We ran PBE+D3(BJ) on HfZr3SSe7 [P3m1] and found that its lattice constant a is 3.722 Å and its lattice constant c is 24.04 Å.

When Te_Bi (next to 2 La, 4 Mg and 1 Na) in NaMg4LaBi4 [P2/m, monoclinic] (25% Te-doped) is calculated with PBEsol, the lattice constant a is 7.450 Å, the lattice constant b is 4.799 Å, the lattice constant c is 8.334 Å, the mean distance from the doped site to its 7 nearest neighbours is 3.121 Å and the change in volume per atom is -0.891 %.

We ran PBEsol on CsY2CAs [P4mm, tetragonal] and found that its lattice constant a is 4.753 Å and its lattice constant c is 7.437 Å.

We ran r2SCAN+D3(BJ) on As_S (site 4 of 4) in NbMoS4 [P-3m1, trigonal] (12.5% As-doped) and found that its lattice constant a is 3.259 Å, its lattice constant c is 24.43 Å, its mean distance from the doped site to its 3 nearest neighbours is 2.582 Å and its change in volume per atom is 0.599 %.

When Ba2ZrTiO6 [Amm2] is calculated with PBE, the lattice constant a is 8.144 Å, the lattice constant b is 5.917 Å and the lattice constant c is 5.965 Å.

When As substituting for Te (3-fold site) in SnGe2SeTe2 [P3m1] (1 in 8) is calculated with PBE, the lattice constant a is 4.170 Å, the lattice constant c is 10.97 Å, the mean distance from the doped site to its 3 nearest neighbours is 2.611 Å and the change in volume per atom is -2.519 %.

When Ga_Si (next to 4 Sn) in ordered Sn0.25Ge0.125Si0.625 [R3m, rhombohedral] (20% Ga-doped) is calculated with PBEsol, the lattice constant a is 3.998 Å, the lattice constant c is 41.28 Å, the mean distance from the doped site to its 4 nearest neighbours is 2.623 Å and the change in volume per atom is 0.486 %.

We ran PBE+D3(BJ) on As_S (next to 3 Re) in SnReS4 [P-6m2, hexagonal] (1 out of 16) and found that its lattice constant a is 3.411 Å, its lattice constant c is 11.65 Å, its mean distance from the doped site to its 3 nearest neighbours is 2.605 Å and its change in volume per atom is -0.348 %.

We ran PBEsol on Bi2TaSbO8 [Cm, monoclinic] and found that its lattice constant a is 14.98 Å, its lattice constant b is 3.940 Å, its lattice constant c is 5.538 Å, its density is 8.626 g/cm³, its mean distance to the nearest neighbour is 2.019 Å and its β of the conventional cell is 90.41 °.

We ran PBE on SnGe2 [P-3m1, trigonal] and found that its lattice constant a is 4.265 Å, its lattice constant c is 10.68 Å, its density is 5.208 g/cm³, its mean distance to the nearest neighbour is 2.592 Å and its shortest distance between two atoms other than H is 2.512 Å.

We ran r2SCAN on Na4SSe [P4/mmm] and found that its lattice constant a is 4.681 Å, its lattice constant c is 6.642 Å, its density is 2.316 g/cm³, its mean distance to the nearest neighbour is 2.851 Å and its shortest distance between two atoms is 2.841 Å.

When ordered GaSe0.5S0.5 [R3m, rhombohedral] is calculated with PBE+D3(BJ), the lattice constant a is 3.694 Å and the lattice constant c is 23.40 Å.

When ordered W0.5Mo0.5Se0.5Te1.5 [P3m1, trigonal] is calculated with rev-vdW-DF2, the lattice constant a is 3.474 Å, the lattice constant c is 13.84 Å, the density is 8.512 g/cm³, the mean distance to the nearest neighbour is 2.674 Å and the mean distance from Te to its 3 nearest neighbours is 2.725 Å.

When YSc2In2N5 [Immm, orthorhombic] is calculated with PBEsol, the lattice constant a is 3.288 Å, the lattice constant b is 4.674 Å, the lattice constant c is 16.15 Å, the density is 6.403 g/cm³, the mean distance to the nearest neighbour is 2.276 Å and the shortest distance between two atoms is 2.240 Å.

When TlGaSeTe [P3m1] is calculated with PBE+D3(BJ), the lattice constant a is 4.099 Å, the lattice constant c is 32.99 Å, the density is 6.650 g/cm³, the mean distance to the nearest neighbour is 2.669 Å and the mean spacing of the layers is 8.249 Å.

When vanadium substituting for Nb in ordered Ta0.5Nb0.5C [R-3m, rhombohedral] (1 out of 7) is calculated with PBEsol, the lattice constant a is 3.132 Å, the lattice constant c is 15.34 Å, the mean distance from the doped site to its 6 nearest neighbours is 2.189 Å and the change in volume per atom is -1.161 %.

We ran PBE on Pb_Bi in rhombohedral bismuth [R-3m, rhombohedral] (12.5% Pb-doped) and found that its lattice constant a is 4.507 Å, its lattice constant c is 12.11 Å, its mean distance from the doped site to its 3 nearest neighbours is 3.273 Å and its change in volume per atom is -2.885 %.

When Ir_Ru in LiCrRu2 [Fm-3m, cubic] (1 out of 16) is calculated with PBE, the lattice constant a is 5.828 Å, the mean distance from the doped site to its 8 nearest neighbours is 2.535 Å and the change in volume per atom is 0.137 %.

We ran r2SCAN on Ti substituting for Hf (next to 6 N) in Hf4CN3 [Pm-3m] (1 in 16) and found that its lattice constant a is 4.530 Å, its mean distance from the doped site to its 6 nearest neighbours is 2.267 Å and its change in volume per atom is -0.741 %.

When Hg_Ga in ordered CuIn0.5Ga0.5Se2 [I-4, tetragonal] (1 out of 4) is calculated with PBEsol, the lattice constant a is 5.660 Å, the lattice constant c is 11.47 Å, the mean distance from the doped site to its 4 nearest neighbours is 2.624 Å and the change in volume per atom is 1.196 %.

When Ba_Rb in Rb2NaFeF6 [Fm-3m, cubic] (1 out of 8) is calculated with r2SCAN, the lattice constant a is 8.421 Å, the mean distance from the doped site to its 12 nearest neighbours is 2.860 Å and the change in volume per atom is -0.042 %.

When a sheet of WTiSe4 is calculated with PBEsol (remark: doubtful), the lattice constant a is 3.322 Å.

When Bi_Ge (site 2 of 2) in ordered Hf0.5Zr0.5GeO4 [I-4, tetragonal] (1 out of 4) is calculated with PBE, the lattice constant a is 5.024 Å, the lattice constant c is 10.72 Å, the mean distance from the doped site to its 4 nearest neighbours is 2.123 Å and the change in volume per atom is 5.806 %.

When W_Nb (site 2 of 2) in TiTaNb2C4 [P4mm, tetragonal] (1 out of 8) is calculated with r2SCAN, the lattice constant a is 3.137 Å, the lattice constant c is 8.861 Å, the mean distance from the doped site to its 6 nearest neighbours is 2.200 Å and the change in volume per atom is -0.623 %.